DFT results

Within DFT-HSE06, an As dangling bond (one As, one Ga, one In back-bond) with O replacing the As, near the Al₂O₃/As-terminated In₀.₅Ga₀.₅As(001) interface (1.3 Å into In₀.₅Ga₀.₅As from its As-terminated (001) underside, which forms interface 2 with Al₂O₃) (remark: one site in one model; the defect moves or rebonds away from this site; this method missed its lab check) is found to have an isotropic As-75 hyperfine coupling of the atom with the most spin (charge state -1) of 73.2 MHz.
Within DFT-HSE06, a •As≡Ga3 dangling bond with an added F, near the interface of HfO₂ on GaAs(110) (0.9 Å into the GaAs from interface 1, its upper (110) face against HfO₂) (remark: one site in one model; the passivant doesn't stay bonded at the defect; the defect moves or rebonds away from this site; this method missed its lab check) is found to have an isotropic As-75 hyperfine coupling of the atom with the most spin (charge state -1) of -13.8 MHz.